At the PET-OMat-S (machine-learned potential) level, HfZr₂In in P4/mmm (remark: without LO-TO splitting) shows a highest phonon wavenumber at q = 0 (without LO–TO splitting) of 175 cm^-1. According to PET-MAD-S 1.6 (machine-learned potential), AgBiTe2 in R3m (remark: without LO-TO splitting) has a highest phonon wavenumber at q = 0 (without LO–TO splitting) of 141 cm^-1. According to MACE-MPA-0 (machine-learned potential), CoNi2Sb8 in P-1 (remark: without LO-TO splitting) has a highest phonon wavenumber at q = 0 (without LO–TO splitting) of 242 cm^-1. At the rev-vdW-DF2 level, HgGeSe in P3m1 (remark: without LO-TO splitting) shows a highest phonon wavenumber at q = 0 (without LO–TO splitting) of 180 cm^-1. At the PET-OMat-S (machine-learned potential) level, NiAuSb₄ in P4/mmm (remark: without LO-TO splitting) shows a highest phonon wavenumber at q = 0 (without LO–TO splitting) of 128 cm^-1. At the PET-OMAD-S+D3(BJ) (machine-learned potential) level, Al5GaSb5As in P1 (remark: without LO-TO splitting) shows a highest phonon wavenumber at q = 0 (without LO–TO splitting) of 346 cm^-1. According to SevenNet-l3i5 (machine-learned potential), Ba2PbRu3O9 in R-3m (remark: without LO-TO splitting) has a highest phonon wavenumber at q = 0 (without LO–TO splitting) of 602 cm^-1. According to GGA-PBEsol, Ir₇Co in Fm-3m (remark: without LO-TO splitting) has a highest phonon wavenumber at q = 0 (without LO–TO splitting) of 222 cm^-1.